Relaxed structures from a DFT study of CH adsorbed on Si-terminated TaSi2(10-12) precovered with 7.9 Si per nm²

They can include metastable forms and reference structures, such as a clean host or a free molecule. Learned potentials proposed many of the starting structures, and made any amorphous part.

A slab (Si72Ta27), relaxed in rev-vdW-DF2 with the first 45 atoms held:
99
Lattice="14.3049 0 0 -4.6427 10.6756 0 0 0 22.5" pbc="T T F"
Si 10.787 1.638 6
Si 6.519 2.264 6.038
Si -0.298 5.197 6
Si 9.74 5.822 6.038
Si 2.923 8.755 6
Si -1.344 9.381 6.038
Si 13.721 0.529 6.488
Si 2.636 4.087 6.488
Si 5.857 7.646 6.488
Ta 8.317 0.564 6.88
Si 4.068 1.101 6.86
Ta 11.538 4.123 6.88
Si 7.289 4.66 6.86
Ta 0.454 7.681 6.88
Si 10.509 8.218 6.86
Ta 0.257 3.004 7.31
Ta 3.478 6.563 7.31
Ta 6.698 10.121 7.31
Ta 1.67 0.107 7.74
Ta 4.891 3.665 7.74
Ta 8.112 7.224 7.74
Si 9.069 3.049 7.759
Si -2.015 6.607 7.759
Si 1.205 10.166 7.759
Si 12.182 1.921 8.132
Si 1.098 5.48 8.132
Si 4.319 9.038 8.132
Si 6.761 2.045 8.581
Si 2.493 2.671 8.62
Si 9.981 5.604 8.581
Si 5.714 6.229 8.62
Si -1.103 9.162 8.581
Si 8.935 9.788 8.62
Si 9.695 0.936 9.069
Si -1.389 4.494 9.069
Si 1.831 8.053 9.069
Si 0.042 1.508 9.442
Si 3.263 5.067 9.442
Si 6.483 8.625 9.442
Ta 4.291 0.971 9.461
Ta 7.512 4.53 9.461
Ta 10.733 8.088 9.461
Ta 10.536 3.411 9.891
Ta -0.548 6.97 9.891
Ta 2.672 10.528 9.891
Ta 11.957 0.512 10.329
Si 5.043 3.459 10.312
Ta 0.86 4.085 10.333
Si 8.275 7.003 10.317
Ta 4.081 7.62 10.326
Si -2.825 10.565 10.292
Si 8.166 2.294 10.717
Si 11.389 5.861 10.719
Si 0.266 9.431 10.699
Si 2.687 2.473 11.221
Si 12.773 3.067 11.181
Si 5.989 6.031 11.18
Si 1.683 6.622 11.203
Si 9.207 9.588 11.154
Si 4.915 10.164 11.199
Si 5.685 1.335 11.645
Si 8.883 4.868 11.689
Si -2.209 8.435 11.664
Si 2.435 9.002 11.943
Ta 0.256 1.411 11.994
Ta 6.77 8.525 12.035
Ta 3.549 4.985 12.08
Si 10.347 1.97 12.164
Si -0.696 5.485 12.192
Ta 3.312 0.229 12.369
Ta 9.721 7.391 12.444
Ta 6.469 3.809 12.453
Si 12.04 0.331 12.947
Ta 7.908 0.88 12.893
Ta 11.126 4.466 12.882
Si 4.257 7.458 12.932
Ta 0.03 8.076 12.895
Si 1.03 3.808 13.012
Si 4.133 2.659 13.24
Si 7.455 6.256 13.3
Si -3.619 9.943 13.256
Si 13.039 2.887 13.695
Si 8.808 3.251 13.7
Si -2.231 6.85 13.674
Si 0.887 10.55 13.73
Si 1.705 6.339 13.771
Si 5.254 10.145 13.769
Si 4.952 5.328 14.326
Si 8.262 8.897 14.254
Si 2.617 8.952 14.382
Si 13.71 0.709 14.635
Si 6.521 2.173 14.725
Si 5.932 7.95 14.734
Si -1.447 9.521 14.697
Si 2.548 4.386 14.822
Si 10.062 5.883 14.813
Si 4.03 1.165 15.148
Si 7.085 4.515 15.173
Si 10.427 8.224 15.192

A slab (Si72Ta27), relaxed in rev-vdW-DF2 with the first 45 atoms held:
99
Lattice="14.3049 0 0 -4.6427 10.6756 0 0 0 22.5" pbc="T T F"
Si 10.787 1.638 6
Si 6.519 2.264 6.038
Si -0.298 5.197 6
Si 9.74 5.822 6.038
Si 2.923 8.755 6
Si -1.344 9.381 6.038
Si 13.721 0.529 6.488
Si 2.636 4.087 6.488
Si 5.857 7.646 6.488
Ta 8.317 0.564 6.88
Si 4.068 1.101 6.86
Ta 11.538 4.123 6.88
Si 7.289 4.66 6.86
Ta 0.454 7.681 6.88
Si 10.509 8.218 6.86
Ta 0.257 3.004 7.31
Ta 3.478 6.563 7.31
Ta 6.698 10.121 7.31
Ta 1.67 0.107 7.74
Ta 4.891 3.665 7.74
Ta 8.112 7.224 7.74
Si 9.069 3.049 7.759
Si -2.015 6.607 7.759
Si 1.205 10.166 7.759
Si 12.182 1.921 8.132
Si 1.098 5.48 8.132
Si 4.319 9.038 8.132
Si 6.761 2.045 8.581
Si 2.493 2.671 8.62
Si 9.981 5.604 8.581
Si 5.714 6.229 8.62
Si -1.103 9.162 8.581
Si 8.935 9.788 8.62
Si 9.695 0.936 9.069
Si -1.389 4.494 9.069
Si 1.831 8.053 9.069
Si 0.042 1.508 9.442
Si 3.263 5.067 9.442
Si 6.483 8.625 9.442
Ta 4.291 0.971 9.461
Ta 7.512 4.53 9.461
Ta 10.733 8.088 9.461
Ta 10.536 3.411 9.891
Ta -0.548 6.97 9.891
Ta 2.672 10.528 9.891
Ta 11.942 0.504 10.329
Si 5.05 3.449 10.295
Ta 0.856 4.069 10.309
Si 8.271 7.02 10.319
Si -2.81 10.563 10.306
Ta 4.091 7.623 10.375
Si 8.128 2.306 10.703
Si 11.381 5.846 10.718
Si 0.307 9.418 10.714
Si 2.762 2.488 11.13
Si 12.784 3.035 11.196
Si 5.978 6.04 11.179
Si 1.684 6.613 11.182
Si 9.202 9.604 11.173
Si 4.897 10.179 11.205
Si 5.665 1.305 11.665
Si 8.892 4.889 11.654
Si -2.186 8.423 11.653
Ta 0.387 1.439 12.048
Si 10.286 1.877 11.965
Ta 3.534 4.977 11.987
Si -0.748 5.516 12.141
Ta 6.756 8.552 12.148
Si 2.496 9.06 12.155
Ta 3.274 0.273 12.43
Ta 6.479 3.812 12.42
Ta 9.742 7.378 12.425
Si 12.132 0.362 12.926
Ta 7.881 0.921 12.906
Si 0.992 3.955 12.928
Ta 11.107 4.42 12.9
Ta 0.025 8.027 12.875
Si 4.297 7.396 13.121
Si 4.212 2.728 13.23
Si -3.643 9.826 13.242
Si 7.451 6.282 13.277
Si 8.716 3.389 13.701
Si 1.966 6.528 13.703
Si -2.262 6.79 13.682
Si 4.832 9.725 13.678
Si 0.949 10.386 13.692
Si -1.161 3.057 13.752
Si 5.023 5.351 14.246
Si 1.928 1.866 14.29
Si 8.231 8.942 14.34
Si 10.488 1.842 14.393
Si 13.79 0.843 14.678
Si 2.707 4.351 14.673
Si 9.847 5.836 14.736
Si -1.355 9.345 14.7
Si 6.325 2.274 14.765
Si 3.954 0.903 15.219
Si 7.175 4.668 15.168
Si 10.384 8.147 15.159

A slab (CHSi72Ta27), relaxed in rev-vdW-DF2 with the first 45 atoms held:
101
Lattice="14.3049 0 0 -4.6427 10.6756 0 0 0 22.5" pbc="T T F"
Si 10.787 1.638 6
Si 6.519 2.264 6.038
Si -0.298 5.197 6
Si 9.74 5.822 6.038
Si 2.923 8.755 6
Si -1.344 9.381 6.038
Si 13.721 0.529 6.488
Si 2.636 4.087 6.488
Si 5.857 7.646 6.488
Ta 8.317 0.564 6.88
Si 4.068 1.101 6.86
Ta 11.538 4.123 6.88
Si 7.289 4.66 6.86
Ta 0.454 7.681 6.88
Si 10.509 8.218 6.86
Ta 0.257 3.004 7.31
Ta 3.478 6.563 7.31
Ta 6.698 10.121 7.31
Ta 1.67 0.107 7.74
Ta 4.891 3.665 7.74
Ta 8.112 7.224 7.74
Si 9.069 3.049 7.759
Si -2.015 6.607 7.759
Si 1.205 10.166 7.759
Si 12.182 1.921 8.132
Si 1.098 5.48 8.132
Si 4.319 9.038 8.132
Si 6.761 2.045 8.581
Si 2.493 2.671 8.62
Si 9.981 5.604 8.581
Si 5.714 6.229 8.62
Si -1.103 9.162 8.581
Si 8.935 9.788 8.62
Si 9.695 0.936 9.069
Si -1.389 4.494 9.069
Si 1.831 8.053 9.069
Si 0.042 1.508 9.442
Si 3.263 5.067 9.442
Si 6.483 8.625 9.442
Ta 4.291 0.971 9.461
Ta 7.512 4.53 9.461
Ta 10.733 8.088 9.461
Ta 10.536 3.411 9.891
Ta -0.548 6.97 9.891
Ta 2.672 10.528 9.891
Ta 11.942 0.509 10.319
Si 5.061 3.451 10.313
Ta 0.863 4.066 10.319
Si 8.268 6.998 10.318
Ta 4.081 7.619 10.333
Si -2.806 10.568 10.304
Si 8.16 2.29 10.706
Si 11.374 5.868 10.694
Si 0.293 9.418 10.7
Si 2.752 2.477 11.152
Si 12.765 3.047 11.167
Si 5.974 6.036 11.16
Si 1.675 6.608 11.183
Si 9.197 9.612 11.158
Si 4.914 10.141 11.201
Si 5.661 1.305 11.652
Si 8.886 4.862 11.658
Si -2.214 8.432 11.669
Ta 0.33 1.441 12.007
Ta 3.523 4.976 12.031
Si 10.315 1.962 12.126
Ta 6.81 8.531 12.074
Si -0.75 5.516 12.17
Si 2.456 9.062 12.157
Ta 3.265 0.264 12.429
Ta 9.708 7.378 12.446
Ta 6.487 3.827 12.485
Ta 7.869 0.89 12.865
Si 0.964 3.913 12.943
Ta 11.104 4.471 12.887
Ta -0.004 8.031 12.85
Si 12.001 0.381 12.96
Si 4.13 7.46 12.993
Si 4.207 2.706 13.222
Si -3.664 9.859 13.231
Si 7.369 6.262 13.306
Si -1.27 2.948 13.678
Si 8.78 3.156 13.686
Si 1.881 6.515 13.719
Si -2.266 6.848 13.717
Si 5.167 10.071 13.736
Si 0.929 10.38 13.693
Si 1.814 1.745 14.289
Si 4.872 5.332 14.252
Si 8.426 9.004 14.315
Si 13.778 0.779 14.672
Si 6.501 2.217 14.727
Si 2.567 4.364 14.734
Si 9.402 5.933 14.734
Si 5.846 7.909 14.696
C 9.901 4.164 14.764
Si -1.178 9.405 14.78
Si 3.997 1.071 15.18
Si 6.864 4.585 15.272
Si 10.417 7.968 15.303
H 10.274 3.755 15.709

A slab (CHSi72Ta27), relaxed in rev-vdW-DF2 with the first 45 atoms held:
101
Lattice="14.3049 0 0 -4.6427 10.6756 0 0 0 22.5" pbc="T T F"
Si 10.787 1.638 6
Si 6.519 2.264 6.038
Si -0.298 5.197 6
Si 9.74 5.822 6.038
Si 2.923 8.755 6
Si -1.344 9.381 6.038
Si 13.721 0.529 6.488
Si 2.636 4.087 6.488
Si 5.857 7.646 6.488
Ta 8.317 0.564 6.88
Si 4.068 1.101 6.86
Ta 11.538 4.123 6.88
Si 7.289 4.66 6.86
Ta 0.454 7.681 6.88
Si 10.509 8.218 6.86
Ta 0.257 3.004 7.31
Ta 3.478 6.563 7.31
Ta 6.698 10.121 7.31
Ta 1.67 0.107 7.74
Ta 4.891 3.665 7.74
Ta 8.112 7.224 7.74
Si 9.069 3.049 7.759
Si -2.015 6.607 7.759
Si 1.205 10.166 7.759
Si 12.182 1.921 8.132
Si 1.098 5.48 8.132
Si 4.319 9.038 8.132
Si 6.761 2.045 8.581
Si 2.493 2.671 8.62
Si 9.981 5.604 8.581
Si 5.714 6.229 8.62
Si -1.103 9.162 8.581
Si 8.935 9.788 8.62
Si 9.695 0.936 9.069
Si -1.389 4.494 9.069
Si 1.831 8.053 9.069
Si 0.042 1.508 9.442
Si 3.263 5.067 9.442
Si 6.483 8.625 9.442
Ta 4.291 0.971 9.461
Ta 7.512 4.53 9.461
Ta 10.733 8.088 9.461
Ta 10.536 3.411 9.891
Ta -0.548 6.97 9.891
Ta 2.672 10.528 9.891
Ta 11.946 0.511 10.31
Si 5.06 3.451 10.326
Ta 0.865 4.066 10.332
Si 8.267 7.002 10.299
Ta 4.078 7.622 10.317
Si -2.809 10.571 10.3
Si 8.154 2.294 10.719
Si 11.379 5.87 10.702
Si 0.295 9.418 10.703
Si 2.768 2.486 11.172
Si 12.769 3.058 11.193
Si 5.981 6.047 11.194
Si 1.675 6.606 11.198
Si 9.187 9.6 11.167
Si 4.921 10.15 11.202
Si 8.886 4.867 11.645
Si -2.206 8.435 11.643
Si 5.681 1.308 11.694
Ta 0.335 1.426 12.043
Ta 3.534 4.987 12.046
Ta 6.801 8.544 12.04
Si 10.317 1.953 12.125
Si 2.437 9.101 12.145
Si -0.762 5.524 12.152
Ta 3.274 0.251 12.425
Ta 9.716 7.38 12.406
Ta 6.499 3.813 12.474
Si 12.076 0.411 12.89
Ta 7.947 0.871 12.881
Ta 11.095 4.492 12.863
Ta -0.006 8.045 12.869
Si 0.918 3.906 12.978
Si 4.013 7.506 12.955
Si -3.622 9.814 13.207
Si 4.226 2.696 13.273
Si 7.474 6.26 13.298
Si 12.976 2.969 13.743
Si 8.875 3.275 13.708
Si 1.878 6.497 13.747
Si -2.256 6.838 13.671
Si 0.958 10.382 13.736
Si 5.371 10.194 13.91
Si 1.825 1.771 14.274
Si 5.035 5.191 14.324
Si 5.791 7.565 14.436
Si 8.05 9.26 14.52
Si 13.741 0.881 14.689
Si 2.621 4.365 14.726
Si 9.884 5.935 14.75
Si -1.403 9.378 14.73
Si 6.968 2.217 14.839
Si 10.256 8.309 15.119
Si 3.933 1 15.18
Si 7.217 4.542 15.233
C 6.293 9.154 15.319
H 6.105 9.314 16.39

A slab (CHSi72Ta27), relaxed in rev-vdW-DF2 with the first 45 atoms held:
101
Lattice="14.3049 0 0 -4.6427 10.6756 0 0 0 22.5" pbc="T T F"
Si 10.787 1.638 6
Si 6.519 2.264 6.038
Si -0.298 5.197 6
Si 9.74 5.822 6.038
Si 2.923 8.755 6
Si -1.344 9.381 6.038
Si 13.721 0.529 6.488
Si 2.636 4.087 6.488
Si 5.857 7.646 6.488
Ta 8.317 0.564 6.88
Si 4.068 1.101 6.86
Ta 11.538 4.123 6.88
Si 7.289 4.66 6.86
Ta 0.454 7.681 6.88
Si 10.509 8.218 6.86
Ta 0.257 3.004 7.31
Ta 3.478 6.563 7.31
Ta 6.698 10.121 7.31
Ta 1.67 0.107 7.74
Ta 4.891 3.665 7.74
Ta 8.112 7.224 7.74
Si 9.069 3.049 7.759
Si -2.015 6.607 7.759
Si 1.205 10.166 7.759
Si 12.182 1.921 8.132
Si 1.098 5.48 8.132
Si 4.319 9.038 8.132
Si 6.761 2.045 8.581
Si 2.493 2.671 8.62
Si 9.981 5.604 8.581
Si 5.714 6.229 8.62
Si -1.103 9.162 8.581
Si 8.935 9.788 8.62
Si 9.695 0.936 9.069
Si -1.389 4.494 9.069
Si 1.831 8.053 9.069
Si 0.042 1.508 9.442
Si 3.263 5.067 9.442
Si 6.483 8.625 9.442
Ta 4.291 0.971 9.461
Ta 7.512 4.53 9.461
Ta 10.733 8.088 9.461
Ta 10.536 3.411 9.891
Ta -0.548 6.97 9.891
Ta 2.672 10.528 9.891
Ta 11.945 0.502 10.315
Si 5.05 3.443 10.308
Si 8.279 7.005 10.297
Ta 4.08 7.634 10.322
Si -2.808 10.573 10.311
Ta 0.864 4.064 10.378
Si 8.156 2.298 10.701
Si 11.39 5.859 10.71
Si 0.293 9.426 10.704
Si 5.981 6.055 11.149
Si 9.199 9.595 11.149
Si 2.756 2.512 11.214
Si 12.753 3.06 11.187
Si 1.692 6.592 11.223
Si 4.907 10.156 11.185
Si 8.883 4.87 11.635
Si 5.654 1.326 11.666
Si -2.193 8.429 11.662
Ta 0.293 1.408 12.026
Ta 3.614 5.012 12.026
Ta 6.795 8.546 12.044
Si 10.307 1.956 12.136
Si 2.451 9.095 12.13
Si -0.752 5.527 12.221
Ta 3.251 0.281 12.446
Ta 6.504 3.84 12.433
Ta 9.724 7.383 12.413
Si 12.002 0.351 12.931
Ta 7.88 0.911 12.857
Ta 11.06 4.483 12.862
Si 4.163 7.516 12.949
Ta 0.026 8.054 12.869
Si 0.697 3.813 13.124
Si 7.483 6.278 13.215
Si -3.647 9.791 13.231
Si 4.242 2.742 13.281
Si 12.828 2.81 13.723
Si 8.819 3.258 13.695
Si -2.277 6.825 13.722
Si 5.12 10.049 13.731
Si 0.945 10.418 13.711
Si 2.019 6.668 13.761
Si 8.321 8.94 14.285
Si 1.703 1.673 14.381
Si 5.174 5.451 14.369
Si 2.931 4.685 14.61
Si 13.717 0.719 14.716
Si 9.677 5.807 14.704
Si 5.912 7.92 14.692
Si 6.687 2.286 14.761
C 1.499 3.518 14.848
Si -1.156 9.413 14.768
Si 3.934 1.087 15.183
Si 7.274 4.586 15.218
Si 10.388 8.067 15.195
H 0.841 3.706 15.71

A slab (CHSi72Ta27), relaxed in rev-vdW-DF2 with the first 45 atoms held:
101
Lattice="14.3049 0 0 -4.6427 10.6756 0 0 0 22.5" pbc="T T F"
Si 10.787 1.638 6
Si 6.519 2.264 6.038
Si -0.298 5.197 6
Si 9.74 5.822 6.038
Si 2.923 8.755 6
Si -1.344 9.381 6.038
Si 13.721 0.529 6.488
Si 2.636 4.087 6.488
Si 5.857 7.646 6.488
Ta 8.317 0.564 6.88
Si 4.068 1.101 6.86
Ta 11.538 4.123 6.88
Si 7.289 4.66 6.86
Ta 0.454 7.681 6.88
Si 10.509 8.218 6.86
Ta 0.257 3.004 7.31
Ta 3.478 6.563 7.31
Ta 6.698 10.121 7.31
Ta 1.67 0.107 7.74
Ta 4.891 3.665 7.74
Ta 8.112 7.224 7.74
Si 9.069 3.049 7.759
Si -2.015 6.607 7.759
Si 1.205 10.166 7.759
Si 12.182 1.921 8.132
Si 1.098 5.48 8.132
Si 4.319 9.038 8.132
Si 6.761 2.045 8.581
Si 2.493 2.671 8.62
Si 9.981 5.604 8.581
Si 5.714 6.229 8.62
Si -1.103 9.162 8.581
Si 8.935 9.788 8.62
Si 9.695 0.936 9.069
Si -1.389 4.494 9.069
Si 1.831 8.053 9.069
Si 0.042 1.508 9.442
Si 3.263 5.067 9.442
Si 6.483 8.625 9.442
Ta 4.291 0.971 9.461
Ta 7.512 4.53 9.461
Ta 10.733 8.088 9.461
Ta 10.536 3.411 9.891
Ta -0.548 6.97 9.891
Ta 2.672 10.528 9.891
Ta 11.942 0.513 10.334
Si 5.048 3.449 10.305
Ta 0.86 4.067 10.34
Si 8.275 7.014 10.326
Ta 4.082 7.626 10.333
Si -2.809 10.562 10.295
Si 8.168 2.307 10.701
Si 11.377 5.848 10.72
Si 0.313 9.417 10.702
Si 9.156 9.568 11.13
Si 2.756 2.483 11.165
Si 12.76 3.058 11.222
Si 5.975 6.031 11.161
Si 1.68 6.613 11.199
Si 4.889 10.193 11.198
Si 5.674 1.318 11.646
Si -2.168 8.398 11.611
Si 8.887 4.87 11.683
Ta 3.535 4.98 12.041
Ta 6.709 8.547 12.015
Ta 0.321 1.4 12.051
Si 10.337 1.97 12.186
Si -0.746 5.506 12.157
Si 2.488 9.092 12.181
Ta 3.307 0.265 12.406
Ta 6.486 3.813 12.417
Ta 9.721 7.399 12.485
Ta 7.88 0.946 12.864
Ta 11.092 4.503 12.921
Ta 0.015 8.07 12.875
Si 12.007 0.327 12.969
Si 0.951 3.88 12.994
Si 4.161 7.445 12.97
Si -3.563 9.812 13.038
Si 7.446 6.229 13.249
Si 4.222 2.702 13.262
Si 8.822 3.292 13.739
Si 1.918 6.531 13.733
Si -2.148 6.826 13.68
Si 5.1 10.08 13.735
Si 0.971 10.407 13.701
Si -1.293 2.999 13.804
Si 4.991 5.268 14.246
Si 8.093 8.665 14.169
Si 1.806 1.752 14.315
Si 13.79 0.788 14.623
Si 2.615 4.368 14.741
Si 5.769 7.942 14.735
Si -1.385 9.37 14.734
Si 6.661 2.31 14.759
Si 10.238 6.134 14.973
Si 10.584 8.517 15.066
Si 3.961 0.981 15.155
Si 7.132 4.667 15.168
C 9.035 9.673 15.472
H 8.662 9.7 16.507

A slab (Si72Ta27), relaxed in rev-vdW-DF2 with the first 45 atoms held:
99
Lattice="14.3049 0 0 -4.6427 10.6756 0 0 0 22.5" pbc="T T F"
Si 10.787 1.638 6
Si 6.519 2.264 6.038
Si -0.298 5.197 6
Si 9.74 5.822 6.038
Si 2.923 8.755 6
Si -1.344 9.381 6.038
Si 13.721 0.529 6.488
Si 2.636 4.087 6.488
Si 5.857 7.646 6.488
Ta 8.317 0.564 6.88
Si 4.068 1.101 6.86
Ta 11.538 4.123 6.88
Si 7.289 4.66 6.86
Ta 0.454 7.681 6.88
Si 10.509 8.218 6.86
Ta 0.257 3.004 7.31
Ta 3.478 6.563 7.31
Ta 6.698 10.121 7.31
Ta 1.67 0.107 7.74
Ta 4.891 3.665 7.74
Ta 8.112 7.224 7.74
Si 9.069 3.049 7.759
Si -2.015 6.607 7.759
Si 1.205 10.166 7.759
Si 12.182 1.921 8.132
Si 1.098 5.48 8.132
Si 4.319 9.038 8.132
Si 6.761 2.045 8.581
Si 2.493 2.671 8.62
Si 9.981 5.604 8.581
Si 5.714 6.229 8.62
Si -1.103 9.162 8.581
Si 8.935 9.788 8.62
Si 9.695 0.936 9.069
Si -1.389 4.494 9.069
Si 1.831 8.053 9.069
Si 0.042 1.508 9.442
Si 3.263 5.067 9.442
Si 6.483 8.625 9.442
Ta 4.291 0.971 9.461
Ta 7.512 4.53 9.461
Ta 10.733 8.088 9.461
Ta 10.536 3.411 9.891
Ta -0.548 6.97 9.891
Ta 2.672 10.528 9.891
Ta 11.946 0.504 10.325
Si 5.057 3.451 10.306
Ta 0.862 4.062 10.325
Si 8.278 7.01 10.306
Ta 4.082 7.621 10.325
Si -2.806 10.568 10.305
Si 8.16 2.299 10.705
Si 11.381 5.857 10.705
Si 0.296 9.416 10.705
Si 2.765 2.492 11.164
Si 12.767 3.042 11.19
Si 5.985 6.05 11.163
Si 1.683 6.6 11.191
Si 9.206 9.609 11.164
Si 4.904 10.158 11.19
Si 5.66 1.315 11.66
Si 8.881 4.873 11.658
Si -2.203 8.432 11.659
Ta 0.342 1.431 12.041
Ta 3.562 4.99 12.041
Ta 6.784 8.549 12.041
Si 10.323 1.957 12.157
Si -0.761 5.516 12.158
Si 2.46 9.074 12.158
Ta 3.267 0.269 12.432
Ta 6.488 3.828 12.433
Ta 9.709 7.386 12.433
Ta 7.876 0.911 12.862
Ta 11.096 4.471 12.862
Ta 0.012 8.029 12.863
Si 12.014 0.361 12.968
Si 0.931 3.921 12.968
Si 4.15 7.478 12.969
Si 4.223 2.715 13.268
Si 7.442 6.275 13.265
Si -3.642 9.832 13.267
Si 12.998 2.942 13.72
Si 8.816 3.272 13.701
Si 1.912 6.498 13.722
Si -2.271 6.83 13.703
Si 5.132 10.054 13.721
Si 0.95 10.389 13.702
Si 1.838 1.798 14.278
Si 5.061 5.356 14.279
Si 8.284 8.916 14.279
Si 13.726 0.791 14.699
Si 2.644 4.35 14.699
Si 9.872 5.839 14.75
Si 5.866 7.906 14.698
Si 6.672 2.286 14.755
Si -1.208 9.4 14.751
Si 3.966 1.033 15.192
Si 7.194 4.595 15.195
Si 10.41 8.144 15.195
